Calculated properties

Crystal & Space group & Case & Method & Remark & Result \\
\hline
CSi3 & P3m1 & (11-20) surface, 6.7 Å film & Tersoff (force field) & - & E_surf 0.91 J/m2 \\
TiHfLa₂O₇ & No. 74 & - & DFT-PBEsol & - & calculated bandgap energy 3.11 eV \\
Ba2SrHf2TiO9 & Cmmm & - & PBE+U & doubtful: it includes the strain energy of another functional's geometry & excess enthalpy over a mechanical mixture of Cmmm Ba₂SrTi₃O₉ and Cmmm Ba₂SrHf₃O₉ 1.308 meV/atom \\
V6SiAs & Pm-3 & Al substituting for As, 1 in 4 & DFT-r2SCAN & - & substitution energy 1.66 eV \\